Computed values

Calculations on eta2-AlCu with PBEsol yield a length of lattice vector a of 11.93 Å, a unit cell dimension b of 4.057 Å, a c-axis lattice parameter of 6.825 Å, a calculated density of 5.546 g/cc, an average nearest-neighbor distance of 2.440 Å and a β (conventional cell) of 124.8 °. Experiment gives it a density of 5.31 g/cm³ (η).
Calculations on Mn at the Cr position in TiCrN2 (space group P4/mmm) (site fraction 1/8) with r2SCAN yield a length of lattice vector a of 2.983 Å, a c-axis lattice parameter of 4.190 Å, an average bond length at the dopant site (6 nearest neighbors) of 2.147 Å and a relative change in mean atomic volume of 0.532 %.
With r2SCAN+D3(BJ), we obtain for Hf2ZrS4Se2 (space group C2/m) a length of lattice vector a of 13.55 Å, a unit cell dimension b of 3.680 Å and a c-axis lattice parameter of 8.745 Å.
Calculations on W3Ge2Si4 (space group Fmm2) with PBE yield a length of lattice vector a of 4.625 Å, a unit cell dimension b of 13.88 Å, a c-axis lattice parameter of 8.009 Å, a calculated density of 10.46 g/cc, an average nearest-neighbor distance of 2.624 Å and a closest atom–atom distance of 2.611 Å.
Calculations on Ge2SiN4 (space group I-42d) with PBE yield a length of lattice vector a of 6.787 Å and a c-axis lattice parameter of 6.660 Å.
With PBE, we obtain for AlB2N3 (space group Cm) a length of lattice vector a of 4.641 Å, a unit cell dimension b of 7.937 Å, a c-axis lattice parameter of 3.233 Å, a calculated density of 2.751 g/cc, an average nearest-neighbor distance of 1.522 Å and an Al–neighbour distance averaged over the 4 closest atoms of 1.901 Å.
With r2SCAN, we obtain for Hf at the Zr position in ZrAg (space group R-3m) (site fraction 1/16) a length of lattice vector a of 3.000 Å, a c-axis lattice parameter of 15.36 Å, an average bond length at the dopant site (12 nearest neighbors) of 3.035 Å and a relative change in mean atomic volume of -0.098 %.
With r2SCAN, we obtain for WS3 (space group Pm-3m) a length of lattice vector a of 4.661 Å, a calculated density of 4.591 g/cc, an average nearest-neighbor distance of 2.331 Å and a S–neighbour distance averaged over the 2 closest atoms of 2.331 Å.